Computed values

Compound  Symmetry  Case  Method  Result
Cu  Fm-3m  Ru-B pair (Ru on Cu's site and interstitial B), 108-site supercell, 1.91 Å apart, sharing 4 host neighbours, B beside 5 Cu  r2SCAN  minimum B-Cu distance 1.93 Å
CuAl2  I4/mcm, no. 140  B bound to the Cu vacancy, 2 Cu and 8 Al around the boron atom  r2SCAN  minimum B-Cu distance 2.28 Å; minimum B-Al distance 2.52 Å; d(B–V_Cu) with the vacancy at the nearest ideal Cu site 0.00 Å